Simulation summary

crystal; symmetry; case; theory; remark; result
GaInSSe; Cm, #8; -; rev-vdW-DF2; -; theoretical smallest valence-to-conduction band gap at the same k-point 1.255 eV
Ba₂HfO₆Pt; Fm3̄m, #225; -; DFT-PBEsol; -; V/N 13.5 Å3/atom
B₄Co₂LaRu₂Y; C222, #21; [100] axis strained uniaxially by -0.75%; DFT-r2SCAN; -; "mean density of states in a window of roughly ±0.2 eV centred on E_F 0.260 states/eV per atom; ΔE vs. the undeformed cell 0.802 meV/atom; uniaxial normal stress (compression negative) -2.337 GPa"
Ba₂MnO₆Te; Fm3̄m, #225; -1.5% (001) biaxial strain; PBE0; not the ground state; total magnetic moment per atom 0.50 μ_B/atom
Rb4SeTe; R-3m; -; mBEEF; -; V/N 48.4 Å3/atom
F₆FeSc; R3̄, #148; -; LDA+U; -; total magnetic moment per atom 0.62 μ_B/atom
BaPt₂Zn₂; I4/mmm, #139; at p = 2 GPa; DFT-PBEsol; -; V/N 19.9 Å3/atom
Ga₂InSe₂; R3m, #160; -; DFT-HSE06; without LO-TO splitting; highest phonon wavenumber at q = 0 (without LO–TO splitting) 188 cm⁻¹